formula & symmetry & method & result \\
\hline
Cu5Cr2O10 & P-1 & Boltzmann equation in r2SCAN+U & relative coherence contribution to the lattice thermal conductivity at 300 K (r2SCAN+U) 14.32 %; r2SCAN+U average phonon linewidth-to-frequency ratio at 300 K 3.9 % \\
AgCrO4 & P-1 & Boltzmann equation in r2SCAN+U & relative coherence contribution to the lattice thermal conductivity at 300 K (r2SCAN+U) 11 %; r2SCAN+U average phonon linewidth-to-frequency ratio at 300 K 3.2 % \\
Ba3Mn2O8 & R-3m & Boltzmann equation in r2SCAN+U & relative coherence contribution to the lattice thermal conductivity at 300 K (r2SCAN+U) 31.71 %; r2SCAN+U average phonon linewidth-to-frequency ratio at 300 K 7.2 % \\
CuMoO4-III & P-1 & Boltzmann equation in r2SCAN+U & relative coherence contribution to the lattice thermal conductivity at 300 K (r2SCAN+U) 6.9 %; r2SCAN+U average phonon linewidth-to-frequency ratio at 300 K 2.1 % \\
Mg2Ti3O8 & P63mc & Boltzmann equation in r2SCAN+U & relative coherence contribution to the lattice thermal conductivity at 300 K (r2SCAN+U) 18.86 %; r2SCAN+U average phonon linewidth-to-frequency ratio at 300 K 5.1 %; orientation-averaged phonon thermal conductivity at T = 300 K from r²SCAN+U Boltzmann transport calculations 5.00 W/mK \\
AlMoO3 & P21/m & Boltzmann equation in r2SCAN+U & relative coherence contribution to the lattice thermal conductivity at 300 K (r2SCAN+U) 0.71 %; r2SCAN+U average phonon linewidth-to-frequency ratio at 300 K 0.9 % \\
LiVSiO4 & Cmcm & Boltzmann equation in r2SCAN+U & relative coherence contribution to the lattice thermal conductivity at 300 K (r2SCAN+U) 2.95 %; r2SCAN+U average phonon linewidth-to-frequency ratio at 300 K 2.1 % \\
Gd2W4O15 & P21/c & Boltzmann equation in r2SCAN+U & relative coherence contribution to the lattice thermal conductivity at 300 K (r2SCAN+U) 37.58 %; r2SCAN+U average phonon linewidth-to-frequency ratio at 300 K 4.6 % \\
ZnNi4O5 & C2/m & Boltzmann equation in r2SCAN+U & relative coherence contribution to the lattice thermal conductivity at 300 K (r2SCAN+U) 3.2 %; r2SCAN+U average phonon linewidth-to-frequency ratio at 300 K 2.1 % \\
FeV2O6 & C2/c & Boltzmann equation in r2SCAN+U & relative coherence contribution to the lattice thermal conductivity at 300 K (r2SCAN+U) 22.43 %; r2SCAN+U average phonon linewidth-to-frequency ratio at 300 K 4.2 % \\
SrCa2V2O8 & R-3 & Boltzmann equation in r2SCAN+U & relative coherence contribution to the lattice thermal conductivity at 300 K (r2SCAN+U) 32.17 %; κ_lat anisotropy ratio (max/min) at 300 K from BTE calculations using r2SCAN with a Hubbard U correction 1.38; κ_lat along the lowest-conductivity axis (T = 300 K, BTE, r²SCAN+U) 1.59 W/mK; r2SCAN+U average phonon linewidth-to-frequency ratio at 300 K 6.2 %; orientation-averaged phonon thermal conductivity at T = 300 K from r²SCAN+U Boltzmann transport calculations 1.79 W/mK \\
MgTa2O6 & Pc & Boltzmann equation in r2SCAN+U & relative coherence contribution to the lattice thermal conductivity at 300 K (r2SCAN+U) 6.47 %; κ_lat anisotropy ratio (max/min) at 300 K from BTE calculations using r2SCAN with a Hubbard U correction 1.71; κ_lat along the lowest-conductivity axis (T = 300 K, BTE, r²SCAN+U) 5.02 W/mK; r2SCAN+U average phonon linewidth-to-frequency ratio at 300 K 2.1 %; orientation-averaged phonon thermal conductivity at T = 300 K from r²SCAN+U Boltzmann transport calculations 6.89 W/mK \\